DFT results

amorphous InGaZnO4, O atom (bonded to 3 In and 1 Zn; 3.31 Å from the defect) at an O vacancy (charge +2; the missing O was bonded to 2 In and 1 Zn; nearest metals In at 1.9 Å, In at 2.3 Å, Zn at 2.4 Å, Ga at 3.4 Å and Ga at 3.5 Å); r2SCAN (remark: not checked against measurements; a learned potential made the glass; includes a lasting rearrangement of the glass; without the cell's charged background, about 0.2 eV higher per unit of positive charge; with the core hole its sign may differ); ΔEB(O 1s, initial state) with respect to the pristine-film O average 0.48 eV; initial-state oxygen 1s core-electron binding energy minus that of the same atom without the defect 0.07 eV